Calculated properties

Crystal; Space group; Case; Method; Remark; Result
OH-terminated SiO₂(101) (α-cristobalite, single silanols, 4.9 OH nm⁻²); -; "etch step (*CH2)2(*O)SiF + HF(g) → (*CH2)2SiF2 + *OH (HF breaking the Si-O back bond; CH2 in place of two of the site's O neighbours), 1.63 nm² surface cell"; transition-state theory on HSE06-D3(BJ)//r2SCAN+rVV10 with a ωB97M-V cluster correction; r2SCAN+rVV10 missed its lab check on barriers; "log10 of the elementary-step rate per free surface site in s⁻¹ from the gas at p = 1 Torr and T = 25 °C -18.6; log10 of the elementary-step rate per free surface site in s⁻¹ from the gas at p = 1 Torr and T = 250 °C -9.6; log10 of the elementary-step rate per free surface site in s⁻¹ from the gas at p = 1 Torr and T = 600 °C -4.8; log₁₀ of the surface reaction rate constant k (s⁻¹) from the adsorbed state at 25 °C -18.4; log₁₀ of the surface reaction rate constant k (s⁻¹) from the adsorbed state at 250 °C -5.3; log₁₀ of the surface reaction rate constant k (s⁻¹) from the adsorbed state at 600 °C 1.7"
h-boron nitride; P6₃/mmc; point defect Na_B; r2SCAN+rVV10 with HSE06 band edges; -; "zero-phonon line for hole capture in charge state -1 2.78 eV; relaxation energy E_rel (hole capture, initial charge -1) 1.18 eV; average phonon energy for hole capture in charge state -1 58 meV; classical activation energy for non-radiative capture of a hole by the defect with charge -1 0.54 eV; emission linewidth at 300 K for hole capture by the -1 charge state 0.69 eV"
hydroxylated monoclinic HfO2(-111), with 2.3 terminal OH and 2.3 bridging OH per nm²; -; "Cl atom (in Cl3Zr; bonded to Zr, and to Hf of the surface; Cl-Zr 2.53 Å, Cl-surface Hf 2.69 Å) of the adsorbed product of the step O-H* + ZrCl4 → O-ZrCl3* + HCl, coverage 0.76 per nm²"; r2SCAN on r2SCAN+rVV10 geometries; the product may have lower forms; "ground-state partial charge on Cl from Bader analysis -0.67 e; Bader charge on Cl in the core-hole state, including the charge of the hole 0.04 e; Bader electrons gained by the adsorbate upon core-hole creation (overestimates the charge transfer) 0.24"
clean ruthenium (0001) surface; -; "reaction Ru(EtCp)(dmpd) → C14H19Ru* + H* (by C-H scission; Ru(EtCp)(dmpd) = (2,4-dimethylpentadienyl)(ethylcyclopentadienyl)ruthenium) at a full inhibitor layer of acetic acid (bound by AcOH → C2H3O2* + ½ H2; 7.6 per nm²), less one molecule per cell,, 1.57 nm² supercell"; rev-vdW-DF2//r2SCAN+rVV10; "not checked against measurements; a product has no bond to the surface, and might desorb"; adsorbed-product state energy with respect to the isolated reactants 0.72 eV
AlMe3 adsorbed on Si(111), with one CH3 on each top Si atom; -; associative (non-dissociative) adsorption at 0.87 nm⁻²; ωB97M-V//r2SCAN+rVV10; "not checked against measurements; counts from the monomer, though the vapour can be largely dimers"; ΔE_ads (negative means binding) -0.51 eV
non-crystalline InGaZnO₄ formed by cooling at 3 kelvin per picosecond; -; "O atom (bonded to 1 In, 1 Ga and 1 Zn; 2.88 Å from the defect) at an O vacancy holding two H (charge +2; as one H on metal and a hydroxyl; the missing O was bonded to 2 In, 1 Ga and 1 Zn; nearest metals Ga at 1.9 Å, Zn at 2.1 Å, In at 2.3 Å, In at 2.5 Å and Zn at 3.3 Å)"; HSE06 on r2SCAN geometries; "such values missed their lab check; a learned potential made the glass; the sign means little, as η is near 1"; C_Q(¹⁷O) 5.46 MHz
gaseous SO2H2; -; name: dihydridodioxosulfur; binary-encounter-Bethe (BEB) theory on Hartree-Fock orbitals with an ωB97M-V threshold; not checked against measurements; "maximum total electron-impact ionization cross section 5.83 Å²; electron energy at the peak of the ionisation cross section 94 eV"
V_N near the SiO₂/Si₃N₄ interface; -; interface 2, depth 6.2 Å into a-Si₃N₄, 3 silicon neighbors; HSE06; "one site in one model; this method missed its lab check"; isotropic Si-29 hyperfine coupling constant of the atom with the largest spin density, charge state -4 -991.5 MHz
gaseous In(OEt)3; -; name: triethoxoindium; binary-encounter-Bethe (BEB) theory on Hartree-Fock orbitals with an ωB97M-V threshold; not checked against measurements; "total EI cross section (70 eV) 24.2 Å²; total EI cross section (100 eV) 24.2 Å²; total EI cross section (200 eV) 20.1 Å²; total EI cross section (500 eV) 12.2 Å²; total EI cross section (1000 eV) 7.53 Å²"
hydroxylated alpha-phase Al₂O₃ (0001) with 15.3 × 10¹⁴ bridging OH groups per cm²; -; "F atom (bonded to W; accepting an H bond from O; one of 5 alike) of intact adsorbed WF6, adsorbed at a surface density of 0.73 × 10¹⁴ per cm²"; HSE06 ΔSCF on r2SCAN+rVV10 geometries; "not checked against measurements; a bond of the surface opens; less sure, as electrons probably drifted into a level that the hole pulls down"; chemical shift ΔEb of the fluorine 1s binding energy relative to fluorine bonded to tungsten in WF₆ vapour -4.08 eV
CH₃F* dissociation to CH₃* + F* at the (111) surface of rhodium; -; -; harmonic transition-state theory on rev-vdW-DF2; "this method missed its lab check on barriers; only an estimate, as no saddle converged"; "base-10 logarithm of the forward reaction rate constant in s⁻¹ at 200 °C 2.1; base-10 logarithm of the forward reaction rate constant in s⁻¹ at 300 °C 3.7; base-10 logarithm of the forward reaction rate constant in s⁻¹ at 400 °C 4.8; 300 °C reverse rate constant per site at unit coverages, log10(k/s⁻¹) 0.4; log10 of the reaction probability per gas-surface collision at 300 °C -8.8"
amorphous-phase Hf₂Si₂O₅N₂; -; reaction Hf-O + HF → Hf-F + H-O of one molecule with one Hf-O bond, for a single Hf–O bond of 2.23 Å chosen as representative, the attacked Hf having 3 O and 2 N nearest neighbours and the leaving O having 1 Si and 2 Hf, at 117° and 129° to the bond; rev-vdW-DF2 on r2SCAN+rVV10 geometries; "the same calculation in r2SCAN+rVV10 missed its lab check on reaction energies; a learned potential made the glass; other bonds change too; the search is unsure in glasses with a metal; the molecule falls apart with no barrier"; reaction energy ΔE referenced to the isolated molecule and the bare glass, negative if favorable 0.29 eV
intermediate 1 in the scission of the Si-Sn bond of SiGeSn (cluster model SiF₃-SnH₃) by the OH⁻ anion in an aqueous medium; -; "3 further explicit waters, etchant at 1 mol/L, associative path; at this point: adduct"; B3LYP-D4/C-PCM; -; "internuclear distance of the scissile Si–Sn bond to the leaving group 2.590 Å; new Si–O bond length 1.671 Å; angle between the newly bound group and the leaving group at the reaction center 122 degrees"
wurtzite AlN(0001) sandwiched between short-circuited Zr-terminated ZrB₂(0001) electrodes; -; monodomain ferroelectric 8 cation layers thick, AlB₂-type ZrB₂ constrained to its in-plane lattice, abrupt interfaces; self-consistent HSE06 on r2SCAN+rVV10 geometries; "the same calculation in HSE06 missed its lab check; a hybrid is unreliable in the metal"; "Φn (P pointing away from the interface) 0.80 eV; electron Schottky barrier height with polarization pointing toward the interface 3.07 eV; hole injection barrier at the electrode from which the polarization points away 4.92 eV; EF − EV at the interface that the polarisation points towards 2.66 eV"
an isolated pair of neutral As and Tl atoms; -; lowest electronic state found, relative to the separate atoms; scalar-relativistic LDA; "not checked against measurements; lacks spin-orbit coupling, which matters here"; "pair potential V(r) at r = 1.1 Å 136.0 eV; pair potential V(r) at r = 1.2 Å 85.17 eV; pair potential V(r) at r = 1.3 Å 53.59 eV; pair potential V(r) at r = 1.4 Å 33.59 eV; pair potential V(r) at r = 1.5 Å 20.72 eV; pair potential V(r) at r = 1.6 Å 12.37 eV"
(O₂)_i in amorphous In–Ga–Zn–O (In:Ga:Zn = 3:1:1); -; -; HSE06 (relaxed in HSE06); "a learned potential made the glass; not checked against measurements, and a related check on crystals missed"; standard deviation over sites beside voids of the effective correlation energy U 0.33 eV
NbP; I41md; free-standing 0.78 nm diameter [100] nanowire, 10 atoms per repeat, as Nb5P5, 300 K, current along the wire; RPBE on rescaled r2SCAN geometries; not checked against measurements; "ballistic conductance at E − EF = -0.2 eV 4.74 G₀; ballistic conductance at E − EF = -0.1 eV 3.06 G₀; ballistic conductance at E − EF = +0.1 eV 3.98 G₀; ballistic conductance at E − EF = +0.2 eV 4.01 G₀"
Si-O bond breaking by F⁻(aq) in SiO₂ modeled as a SiF₃-OSi(OH)F₂ cluster; -; 3 extra explicit H2O, [etchant] = 1 M, associative pathway; PBE0-D3(BJ)/SMD//B3LYP-D4; "this method missed its lab check; the vibrations don't confirm a saddle"; ΔG(TS4) vs. separated reactants (Si–O cleavage, 25 °C) -10.9 kJ mol⁻¹
N/Cu(110) (single adatom); -; -; RPBE; the same calculation in r2SCAN+rVV10 missed its lab check on barriers; "hopping barrier along the easiest diffusion direction 0.314 eV; hopping diffusion barrier E_hop along the next-easiest direction after the easiest 0.680 eV"
amorphous SiOCN with 11 at.% H (Si₄₀O₄₀N₁₈C₁₀H₁₄ model); -; reaction Si-O + H2 → Si-H + H-O of one molecule with one Si-O bond, at one 1.66 Å bond picked for a low product, with the attacked Si bonded to 2 O, 1 N and 1 C, and the leaving O to 2 Si at an angle of 172° to the bond; rev-vdW-DF2 on r2SCAN+rVV10 geometries; "the same calculation in r2SCAN+rVV10 missed its lab check on reaction energies; the glass is a bond-switching model"; reaction energy ΔE referenced to the isolated molecule and the bare glass, negative if favorable 0.19 eV
HCHO on the (111) surface of molybdenum; -; -; RPBE//rev-vdW-DF2; the same calculation in rev-vdW-DF2 missed its lab check on binding energies; "harmonic Gibbs free energy of adsorption at 10 Pa and 200 °C -0.22 eV; harmonic Gibbs free energy of adsorption at 10 Pa and 300 °C 0.03 eV; harmonic Gibbs free energy of adsorption at 10 Pa and 400 °C 0.29 eV"
dissociative electron capture by gaseous (SiH₃)₂O to give SiH₂(OSiH₃) + H⁻; -; -; B2GP-PLYP-D3(BJ)//ωB97X-D3(BJ); not checked against measurements; thermochemical threshold at 0 K 3.35 eV
N diffusion from below toward the Si-terminated (111) facet of C54 TiSi₂; -; axes a < b < c, 1.5 N atoms/nm², from its most stable site up to 2.15 Å deep to that on the surface; rev-vdW-DF2 + harmonic transition-state theory; "not checked against measurements; the clean surface is partly reconstructed"; "log10 of the rate coefficient in 1/s at 200 °C 7.8; log10 of the rate coefficient in 1/s at 300 °C 8.7; log10 of the rate coefficient in 1/s at 400 °C 9.4"
gas-phase reaction Zr(NMe2)4(py) → Zr(NMe2)4 + pyridine; -; py: pyridine; a collision-limit estimate on r2SCAN-D4//PBE0-D3(BJ); "not checked against measurements; at the collision or kT/h limit"; upper bound on log10(k∞/s⁻¹) at 200 °C 13.0